Q: What does r²SCAN give for monoclinic ordered Ba₀.₇₅Sr₀.₂₅Ir [Pm, no. 6]?
A: The volume is 30.0 Å³/atom.

Q: What does HSE give for BaIrPtO6 [P312]?
A: The volume is 15.2 Å³/atom.

Task: estimate the r2SCAN+D3(BJ)-ATM result for rhombohedral SrTiF₆ [R3̄m, no. 166].
Answer: volume 12.8 Å³/atom

Q: What does MACE-MPA-0 (machine-learned potential) give for orthorhombic Zr₃Rh₂PdAlIn₂ [Amm2, no. 38]?
A: The volume is 18.8 Å³/atom.